Simulation summary

* MnNiF4 (Cmmm): PET-OMat-S (machine-learned potential) (remark: not the ground state) shear modulus (VRH average) 34.39 GPa, aggregate Young's modulus Y (VRH) 91.94 GPa